Task: estimate the r²SCAN result for Be2B2O5 [C2].
Answer: volumetric mass density 3.21 g/cm³, decomposition energy (negative if stable) 111 meV atom⁻¹ and cohesive energy 6.45 eV per atom

Q: What does r²SCAN give for trigonal V₄Ta₂O₉ [P-3c1, no. 165]?
A: The volumetric mass density is 7.23 g/cm³, the decomposition energy (negative if stable) is 33 meV atom⁻¹ and the cohesive energy is 6.66 eV per atom.

Q: What does r²SCAN give for hexagonal Y₂Pb₃Si₃O₁₂ [P6₃/m, no. 176]?
A: The volumetric mass density is 6.38 g/cm³, the decomposition energy (negative if stable) is -25 meV atom⁻¹ and the cohesive energy is 6.04 eV per atom.

Task: estimate the r²SCAN result for orthorhombic GaScO₃ [Pbcn, no. 60].
Answer: volumetric mass density 4.69 g/cm³ and cohesive energy 6.01 eV per atom

Q: What does r2SCAN+rVV10 give for rhombohedral SnGeTe₂ [R3m, no. 160]?
A: The volumetric mass density is 6.28 g/cm³, the decomposition energy (negative if stable) is 28 meV atom⁻¹ and the cohesive energy is 3.28 eV per atom.

Q: What does optB86b-vdW give for rhombohedral Bi₂LaTe₄I [R3m, no. 160]?
A: The volumetric mass density is 6.64 g/cm³ and the decomposition energy (negative if stable) is 100 meV atom⁻¹.

Task: estimate the r²SCAN result for K3TaNb2B6O18 [Pc].
Answer: volumetric mass density 3.51 g/cm³, decomposition energy (negative if stable) 8 meV atom⁻¹ and cohesive energy 6.44 eV per atom

Q: What does r²SCAN give for orthorhombic SnGa₂ZnIr₂RuGe [Pnn2, no. 34]?
A: The volumetric mass density is 11.62 g/cm³, the decomposition energy (negative if stable) is 68 meV atom⁻¹ and the cohesive energy is 4.68 eV per atom.

Task: estimate the r²SCAN result for orthorhombic GaInNi₂ [Pmm2, no. 25].
Answer: volumetric mass density 8.06 g/cm³, decomposition energy (negative if stable) 47 meV atom⁻¹, cohesive energy 3.89 eV per atom and density of states at the Fermi energy 0.37 per eV per atom

Task: estimate the r2SCAN+rVV10 result for HgPt2Te3 [P-3m1].
Answer: volumetric mass density 10.90 g/cm³, decomposition energy (negative if stable) -33 meV atom⁻¹, cohesive energy 3.77 eV per atom and density of states at the Fermi energy 0.20 per eV per atom

Task: estimate the rev-vdW-DF2 result for orthorhombic TiS₂ [Cmce, no. 64].
Answer: volumetric mass density 3.18 g/cm³ and decomposition energy (negative if stable) 12 meV atom⁻¹
In the lab, TiS2 (C6, P-3m1) shows a density of 3.27 g/cm³.

Q: What does r2SCAN+rVV10 give for monoclinic GeAsTe₃ [P2₁/m, no. 11]?
A: The volumetric mass density is 6.15 g/cm³, the decomposition energy (negative if stable) is 52 meV atom⁻¹, the cohesive energy is 2.91 eV per atom and the density of states at the Fermi energy is 0.35 per eV per atom.

Task: estimate the r²SCAN result for cubic Pd₂Y₂O₇ [Fd-3m, no. 227].
Answer: volumetric mass density 6.40 g/cm³, decomposition energy (negative if stable) -114 meV atom⁻¹ and cohesive energy 5.45 eV per atom

Task: estimate the r²SCAN result for orthorhombic Ti₂HfO₆ [Pbcn, no. 60].
Answer: volumetric mass density 6.52 g/cm³, decomposition energy (negative if stable) 9 meV atom⁻¹ and cohesive energy 7.12 eV per atom

Task: estimate the r²SCAN result for Mn7Co [Im-3m].
Answer: volumetric mass density 6.61 g/cm³, decomposition energy (negative if stable) 66 meV atom⁻¹, cohesive energy 3.44 eV per atom and density of states at the Fermi energy 0.85 per eV per atom

Q: What does r2SCAN+rVV10 give for orthorhombic Pd₂Se₂S [Pmmn, no. 59]?
A: The volumetric mass density is 6.04 g/cm³, the decomposition energy (negative if stable) is 75 meV atom⁻¹ and the cohesive energy is 3.78 eV per atom.